First-principles data

According to r²SCAN, BaSr2Au4 (I-42d) has an interband ε_2 at 0.5 eV of 50, an interband ε_2 at 0.75 eV of 38, an interband ε_2 at 1 eV of 21, an interband ε_2 at 1.25 eV of 16, an interband ε_2 at 1.5 eV of 8.8 and an interband ε_2 at 2 eV of 4.2.

At the r²SCAN level, ZnGa (P4/mmm) shows an interband ε_2 at 3 eV of 6.5 and an interband ε_2 at 5 eV of 1.2.

According to r²SCAN, La2Rh4CuP3 (P-4m2) has an interband ε_2 at 0.5 eV of 33, an interband ε_2 at 0.75 eV of 31, an interband ε_2 at 1 eV of 32, an interband ε_2 at 1.25 eV of 27, an interband ε_2 at 1.5 eV of 21 and an interband ε_2 at 2 eV of 19.

According to r²SCAN, BaAgIn2 (R-3m) has an interband ε_2 at 3 eV of 13 and an interband ε_2 at 5 eV of 3.9.

At the r²SCAN level, Ca4Ag3Al (Pmm2) shows an interband ε_2 at 0.5 eV of 88, an interband ε_2 at 0.75 eV of 45, an interband ε_2 at 1 eV of 25, an interband ε_2 at 1.25 eV of 17, an interband ε_2 at 1.5 eV of 17 and an interband ε_2 at 2 eV of 9.1.

At the r²SCAN level, LaRu2GeC (Cmcm) shows an interband ε_2 at 0.5 eV of 52, an interband ε_2 at 0.75 eV of 30, an interband ε_2 at 1 eV of 25, an interband ε_2 at 1.25 eV of 26, an interband ε_2 at 1.5 eV of 20 and an interband ε_2 at 2 eV of 17.

At the r²SCAN level, SrAg (Pnma) shows an interband ε_2 at 3 eV of 3.5 and an interband ε_2 at 5 eV of 2.4.

According to r²SCAN, Hf2Rh2Al (Immm) has an interband ε_2 at 0.5 eV of 57, an interband ε_2 at 0.75 eV of 45, an interband ε_2 at 1 eV of 30, an interband ε_2 at 1.25 eV of 21, an interband ε_2 at 1.5 eV of 19 and an interband ε_2 at 2 eV of 15.

According to r²SCAN, Y3Au2Ga4 (C2/m) has an interband ε_2 at 3 eV of 12 and an interband ε_2 at 5 eV of 9.7.

According to r2SCAN+rVV10, Eu3InP3 (Pnma) has an interband ε_2 at 0.5 eV of 17, an interband ε_2 at 0.75 eV of 14, an interband ε_2 at 1 eV of 9.3, an interband ε_2 at 1.25 eV of 6.2, an interband ε_2 at 1.5 eV of 4.0 and an interband ε_2 at 2 eV of 3.4.

At the r²SCAN level, BaCu2GaGe (P4/nmm) shows an interband ε_2 at 0.5 eV of 60, an interband ε_2 at 0.75 eV of 42, an interband ε_2 at 1 eV of 30, an interband ε_2 at 1.25 eV of 25, an interband ε_2 at 1.5 eV of 18 and an interband ε_2 at 2 eV of 10.

According to r²SCAN, ordered In0.4Ga0.6 (R-3m) has an interband ε_2 at 0.5 eV of 250, an interband ε_2 at 0.75 eV of 154, an interband ε_2 at 1 eV of 108, an interband ε_2 at 1.25 eV of 63, an interband ε_2 at 1.5 eV of 38 and an interband ε_2 at 2 eV of 18.